{"compound": "thermal ALD of Ir on Ir(211) using Ir(EtCp)(CHD) and H2", "system": "doses: 10 Pa for 2 s then 100 Pa for 10 s, with 5 s purges, chd: 1,3-cyclohexadiene", "method": "a mean-field microkinetic model on RPBE//rev-vdW-DF2 (worse than guessing on published processes)", "remark": "this model missed its lab check; every site acts as a step edge in the model; the precursor already loosens a ligand as it lands; the model has no sink for the precursor's carbon, so any that stays limits growth; no growth of Ir; that may be false, as this functional puts deposition too far uphill", "net Ir growth per cycle (100 °C) [atoms/nm²]": 0.044}